DFT results

compound & symmetry & case & method & remark & near-Fermi-level density of states (DOS, window half-width ≈ 0.2 eV) [states/eV per atom] \\
\hline
PbSnZnSe3 & I4mm & at 1 GPa & r2SCAN+rVV10 & doubtful: the average over energy may be far from the value at the Fermi level itself, and can even change the other way & 0.098 \\
V4C3O & R-3m & - & vdW-DF-C09 & - & 0.512 \\